Simulation summary

clean Ru(0001) surface, C atom (in C2H6Si; bonded to 3 H and Si) of the adsorbed product of the step SiMe3* → SiMe2* + Me* (earlier: SiMe3(NMe2) dissociates at its bond to NMe2), coverage 0.99 per nm² by PBEsol ΔSCF on r2SCAN+rVV10 geometries (remark: not checked against measurements; the product may have lower forms) => C 1s core-level shift vs. C bound to 3 H and Si in gas-phase DMATMS after adding the work function of the adsorbate-free surface -0.64 eV
clean Mo(110) surface, C atom (bonded to H and 2 C, and to 2 Mo of the surface) of intact adsorbed aniline, coverage 0.89 per nm² by PBEsol ΔSCF on r2SCAN+rVV10 geometries (remark: not checked against measurements) => ΔBE(C 1s) vs. C bonded to H and 2 C in C6H5NH2(g) (heavy-neighbor distances 1.39 and 1.39 Å, adsorbate-free surface work function added) -0.67 eV
SiO2(101) (α-cristobalite, OSiMe3: 2.4 nm⁻², OH: 2.4 nm⁻²), C atom (in a molecule with no bond to the surface; bonded to H and 2 O) of intact adsorbed HCOOH, coverage 0.61 per nm² by PBEsol ΔSCF on r2SCAN+rVV10 geometries (remark: not checked against measurements; one of several forms of this termination; at best metastable, as a reacted form is lower; less sure, as electrons probably drifted into a level that the hole pulls down) => shift in carbon 1s binding energy from that of carbon bonded to H and 2 O in HCOOH vapour -1.42 eV
(-111)-oriented monoclinic HfO2 after surface hydroxylation (2.3 × 10¹⁴ terminal and 2.3 × 10¹⁴ bridging OH groups/cm²), C atom (in C3H7Cl2Si; bonded to 2 H and 2 C) of the adsorbed product of the step O-H* + Si(nPr)Cl3 → O-Si(nPr)Cl2* + HCl, coverage 0.76 per nm² by r2SCAN ΔSCF on r2SCAN+rVV10 geometries (remark: not checked against measurements; the product may have lower forms) => core-level C 1s binding-energy shift (relative to C bonded to 2 H and 2 C in gaseous Si(nPr)Cl3) -1.71 eV, initial-state part of the C 1s shift (relative to C bonded to 2 H and 2 C in gaseous Si(nPr)Cl3) -0.80 eV, final-state (screening) part of the C 1s shift (relative to C bonded to 2 H and 2 C in gaseous Si(nPr)Cl3) -0.91 eV
amorphous Al2O3 with 7.2 F per nm², C atom (bonded to 3 H and C) of intact adsorbed EtOH, coverage 0.90 per nm² by HSE06 ΔSCF on r2SCAN+rVV10 geometries (remark: not checked against measurements; one small patch, and a learned potential made the glass; the surface is metastable, as it has a lower form) => core-level C 1s binding-energy shift (relative to C bonded to 3 H and C in gaseous EtOH) 0.88 eV